Calculated properties

[r2SCAN+rVV10] TaMoS3Te [P3m1], neutral Te vacancy, 24-atom cell (remark: doubtful): density of states N(E) averaged over approximately E_F ± 0.4 eV = 0.429 states/eV per atom